First-principles data

| crystal | space group | system | method | remark | result |
|---|---|---|---|---|---|
| Al3 Os2 | No. 139 | freestanding 1.76-nm-thick (110)-oriented thin film, 8 atomic layers, 300 K, current along [1-10] | PBEsol + non-self-consistent spin-orbit coupling on rescaled r2SCAN geometries | not checked against measurements | ballistic conductance per unit width for a Fermi level shift of -0.2 eV 10.9 G₀/nm; ballistic conductance per unit width for a Fermi level shift of -0.1 eV 12.0 G₀/nm; ballistic conductance per unit width for a Fermi level shift of +0.1 eV 9.58 G₀/nm; ballistic conductance per unit width for a Fermi level shift of +0.2 eV 7.08 G₀/nm |
| C1 Ta1 | No. 225 | freestanding 2.23-nm-thick (100)-oriented thin film, 10 atomic layers, 300 K, current along [001] | r²SCAN | not checked against measurements | ballistic-limit G/W 25.8 G₀/nm; G_ballistic/A 0.895 ×10¹⁵ S/m²; bulk-normalized ballistic conductance per area 0.952; σ/σ_bulk (same constant τ) 0.866 |
| Al2 Sc1 | No. 227 | freestanding 0.69-nm-thick (100)-oriented thin film, 7 atomic layers, both faces Al-terminated, 300 K, current along the more conductive in-plane <110> axis | PBEsol on rescaled r2SCAN geometries | not checked against measurements; the relaxation wasn't fully converged; functionals differ widely on its moments | ballistic-limit G/W 4.04 G₀/nm; G_ballistic/A 0.454 ×10¹⁵ S/m²; bulk-normalized ballistic conductance per area 0.833; σ/σ_bulk (same constant τ) 0.580 |
| Al1 Os1 | No. 221 | freestanding 1.12-nm-thick (111)-oriented thin film, 13 atomic layers, both faces Al-terminated, 300 K, current along [10-1] | PBEsol on rescaled r2SCAN geometries | not checked against measurements | ballistic-limit G/W 11.5 G₀/nm; G_ballistic/A 0.793 ×10¹⁵ S/m²; bulk-normalized ballistic conductance per area 0.579; σ/σ_bulk (same constant τ) 0.290 |
| Ir1 Si1 | No. 62 | freestanding 1.25-nm-thick (101)-oriented thin film, 18 atomic layers, both faces Ir-terminated and cut 0.21 Å above the next Si layer, 300 K, current along [010] | PBEsol + non-self-consistent spin-orbit coupling on rescaled r2SCAN geometries | not checked against measurements; functionals differ widely on its moments | ballistic-limit G/W 10.5 G₀/nm; G_ballistic/A 0.654 ×10¹⁵ S/m²; bulk-normalized ballistic conductance per area 0.963; σ/σ_bulk (same constant τ) 0.615 |
| Co | No. 194 | freestanding 3.96-nm-thick (0001)-oriented thin film, 20 atomic layers, 300 K, current along [1-100] | r2SCAN on rescaled PBEsol geometries | not checked against measurements | ballistic conductance per unit width for a Fermi level shift of -0.2 eV 49.4 G₀/nm; ballistic conductance per unit width for a Fermi level shift of -0.1 eV 50.3 G₀/nm; ballistic conductance per unit width for a Fermi level shift of +0.1 eV 53.1 G₀/nm; ballistic conductance per unit width for a Fermi level shift of +0.2 eV 55.3 G₀/nm |
| Si2 Ti1 | No. 70 | freestanding 0.87-nm-thick (111)-oriented thin film, with a the shortest axis and c the longest, 14 atomic layers, both faces Si-terminated and cut 0.28 Å above the next Si layer, with 4.4 N atoms/nm² adsorbed in an ordered layer on the top face, 300 K, current along [1-10] | PBEsol on rescaled r2SCAN geometries | not checked against measurements | ballistic conductance per unit width for a Fermi level shift of -0.2 eV 4.94 G₀/nm; ballistic conductance per unit width for a Fermi level shift of -0.1 eV 4.66 G₀/nm; ballistic conductance per unit width for a Fermi level shift of +0.1 eV 4.58 G₀/nm; ballistic conductance per unit width for a Fermi level shift of +0.2 eV 4.11 G₀/nm |
| Al3 Ir1 | No. 194 | freestanding 1.07-nm-thick (11-20)-oriented thin film, 5 atomic layers, 300 K, current along [1-100] | PBEsol on rescaled r2SCAN geometries | not checked against measurements | ballistic-limit G/W 6.22 G₀/nm; G_ballistic/A 0.451 ×10¹⁵ S/m²; bulk-normalized ballistic conductance per area 1.71; σ/σ_bulk (same constant τ) 1.68 |
| Mo | Im-3m | free-standing 2.9 nm thick (110) film, 13 atomic layers, with 7.1 F atoms/nm² adsorbed in an ordered layer on the top face, 300 K, current along [1-1-1] | PBEsol on rescaled r2SCAN geometries | not checked against measurements | ballistic-limit G/W 41.2 G₀/nm; G_ballistic/A 1.11 ×10¹⁵ S/m²; bulk-normalized ballistic conductance per area 0.860; σ/σ_bulk (same constant τ) 0.677; ballistic conductance normalized to the clean-film value in the same crystallographic direction 0.838 |
| Pt2Al3 | P-3m1 | free-standing 0.8 nm thick (10-10) film, 7 atomic layers, both faces Al-terminated, 300 K, current along [1-210] | PBEsol + non-self-consistent spin-orbit coupling on rescaled r2SCAN geometries | not checked against measurements | ballistic conductance per unit width for a Fermi level shift of -0.2 eV 3.26 G₀/nm; ballistic conductance per unit width for a Fermi level shift of -0.1 eV 2.99 G₀/nm; ballistic conductance per unit width for a Fermi level shift of +0.1 eV 2.94 G₀/nm; ballistic conductance per unit width for a Fermi level shift of +0.2 eV 4.57 G₀/nm |